Calculations on substitutional N on the C site (N_C) in hexagonal Zr4RuAlC2 in P-6m2 (1 in 8) with PET-MAD-S 1.6 (machine-learned potential) yield a substitution energy E_sub of -2.04 eV.

With r²SCAN+rVV10+SOC, we obtain for substitutional Cd on the Ag site (Cd_Ag) (site 1 of 4) in monoclinic Ag5Al7 in Pm (1 in 10) a substitution energy E_sub of 0.50 eV.

Calculations on substitutional Ag on the Ti site (Ag_Ti) in Cu3Au-type TiIr3 (1 in 8) with hybrid DFT (HSE06) yield a substitution energy E_sub of 5.97 eV.

Calculations on substitutional Bi on the Sn site (Bi_Sn) in hexagonal Ba5Al5Sn in P-6m2 (1 in 4) with DFT (PBEsol) yield a substitution energy E_sub of -0.74 eV.

With DFT (r2SCAN), we obtain for substitutional P on the Se site (P_Se) (site 2 of 2) in orthorhombic Ca2MgSe3 in Immm (1 in 15) a substitution energy E_sub of 3.23 eV.

Calculations on substitutional As on the Te site (As_Te) in trigonal LuAgTe2 in P-3m1 (1 in 18) with hybrid DFT (HSE06) yield a substitution energy E_sub of 1.41 eV.

Calculations on substitutional Se on the P site (Se_P) in monoclinic ZnGePAs in Cc (1 in 8) with hybrid DFT (HSE06) (remark: doubtful: it includes the strain energy of another functional's geometry) yield a substitution energy E_sub of 0.81 eV.

With DFT (PBEsol), we obtain for substitutional Mn on the Cu site (Mn_Cu) in triclinic Pt4Cu2Al9 in P-1 (1 in 4) a substitution energy E_sub of -0.04 eV.

With r²SCAN+rVV10, we obtain for substitutional Ag on the In site (Ag_In) (8-fold site) in monoclinic Sr3Mg2In9 in C2/m (1 in 18) a substitution energy E_sub of 0.01 eV.

With vdW-DF, we obtain for Zn substituting for Co in NbCo4Cu in F-43m (1 in 16) (remark: doubtful: it includes the strain energy of another functional's geometry) a substitution energy E_sub of -0.10 eV.

With PBEsol+D3(BJ), we obtain for substitutional Pb on the Ga site (Pb_Ga) (site 1 of 2) in rhombohedral In3Ga2AlN6 in R3 (1 in 4) (remark: doubtful: it includes the strain energy of another functional's geometry) a substitution energy E_sub of 2.73 eV.

Calculations on substitutional Cl on the I site (Cl_I) (3-fold site) in orthorhombic SrI2 (strontium diiodide) in Pbca (1 in 16) with GAM (remark: doubtful: it includes the strain energy of another functional's geometry) yield a substitution energy E_sub of -0.89 eV.

With MACE-MPA-0 (machine-learned potential), we obtain for Al substituting for Ga (site 2 of 4) in Ga8PAs7 in R3 (1 in 16) a substitution energy E_sub of -0.25 eV.

Calculations on substitutional P on the As site (P_As) in orthorhombic Sr2CaNAs in Imma (1 in 8) with optPBE-vdW (remark: doubtful: it includes the strain energy of another functional's geometry) yield a substitution energy E_sub of 0.25 eV.

With hybrid DFT (HSE06), we obtain for substitutional Ta on the Pt site (Ta_Pt) (site 3 of 3) in tetragonal Pt3Al in P4/mbm (1 in 24) (remark: doubtful: a label or description may not fit the structure that was computed) a substitution energy E_sub of -1.37 eV.

Calculations on substitutional Mg on the Zn site (Mg_Zn) (site 2 of 3) in monoclinic Ca6Zn5Ga in C2/m (1 in 15) with DFT (r2SCAN) yield a substitution energy E_sub of 0.41 eV.

With PET-OMAD-S (machine-learned potential), we obtain for substitutional Ge on the Sb site (Ge_Sb) in α-magnesium silver antimonide (1 in 8) a substitution energy E_sub of 0.39 eV.

With MS-PBEl, we obtain for substitutional Mo on the Pt site (Mo_Pt) in damiaoite (PtIn2) (1 in 8) (remark: doubtful: it includes the strain energy of another functional's geometry) a substitution energy E_sub of 3.63 eV.

With MACE-MPA-0+D3(BJ) (machine-learned potential), we obtain for Pu substituting for U in UH2O4 in Cmce (1 in 8) a substitution energy E_sub of 2.12 eV.

Calculations on substitutional K on the Ba site (K_Ba) (site 2 of 2) in hexagonal BaSb in P-62m (1 in 18) with DFT (PBEsol) yield a substitution energy E_sub of 1.73 eV.

With r²SCAN+rVV10, we obtain for substitutional vanadium on the Pt site (site 2 of 2) in triclinic Hf2Pt2Se3Te5 in P1 (1 in 4) (remark: doubtful: two programs disagree under rVV10) a substitution energy E_sub of -0.24 eV.

With hybrid DFT (HSE06), we obtain for substitutional Mn on the vanadium site (Mn_V) in wolframite-type indium orthovanadate in P2/c (1 in 4) (remark: doubtful: it includes the strain energy of another functional's geometry) a substitution energy E_sub of 5.11 eV.

Calculations on substitutional Sb on the Nb site (Sb_Nb) in Z-phase NbCrN (1 in 8) with r²SCAN-L yield a substitution energy E_sub of 5.56 eV.

Calculations on substitutional Li on the Zn site (Li_Zn) (next to 1 Pd and 2 Zn) in monoclinic Ba3Pd2Zn4 in C2/m (1 in 12) with SevenNet-0 (machine-learned potential) yield a substitution energy E_sub of 0.41 eV.

With DFT (PBEsol), we obtain for substitutional Al on the Ni site (Al_Ni) in tetragonal NiCo2O4 (nickel cobalt oxide) in I41/amd (1 in 4) a substitution energy E_sub of -4.54 eV.

Calculations on Bi substituting for Te (site 2 of 7) in CdHg6Te7 in Cm (1 in 21) with DFT (r2SCAN) yield a substitution energy E_sub of 1.41 eV.

With PET-OMat-S (machine-learned potential), we obtain for Br substituting for S (site 2 of 2) in Tl3BS3 in P21/m (1 in 12) (remark: doubtful: it includes the strain energy of another functional's geometry) a substitution energy E_sub of 0.39 eV.

Calculations on substitutional In on the Mg site (In_Mg) in tetragonal MgZr6Al in P4/mmm (1 in 4) with BLYP (remark: doubtful: it includes the strain energy of another functional's geometry) yield a substitution energy E_sub of -0.73 eV.

Calculations on substitutional Nb on the Cd site (Nb_Cd) in wurtz-stannite Cu2CdSiSe4 (1 in 4) with r²SCAN+D3(BJ)-ATM (remark: doubtful: it includes the strain energy of another functional's geometry) yield a substitution energy E_sub of 2.04 eV.

With r²SCAN+D3(BJ), we obtain for substitutional P on the In site (P_In) in monoclinic indium digermanate (1 in 6) a substitution energy E_sub of 2.90 eV.

Calculations on substitutional Hf on the W site (Hf_W) (next to 11 Pd and 1 W) in orthorhombic W3Pd13 in Amm2 (1 in 6) with MACE-MPA-0 (machine-learned potential) yield a substitution energy E_sub of -2.85 eV.

With SevenNet-l3i5 (machine-learned potential), we obtain for Cl substituting for S (3-fold site) in HfSnS2Se2 in C2 (1 in 8) a substitution energy E_sub of -0.97 eV.